DFT results

Formula & Case & Functional & Smallest Cl–Mo–F bond angle [degrees] & Maximum Cl-Mo-F angle [degrees] & Smallest F–Mo–F valence angle [degrees] & Largest F–Mo–F bond angle [degrees] \\
\hline
gaseous MoF3Cl3 & name: trichlorotrifluoromolybdenum & ωB97X-D3(BJ) & 88 & 180 & 89 & 178 \\